Computed values

| compound | space group | case | functional | remark | mean clamped-ion dielectric constant | zero-frequency electronic refractive index (directional average) |
|---|---|---|---|---|---|---|
| C₁₂H₁₄N₄O₆Hg | P-1 | - | r²SCAN | - | 2.889 | 1.700 |
| CsAu | Pm-3m | at 2 GPa | PBEsol | doubtful | 7.196 | 2.683 |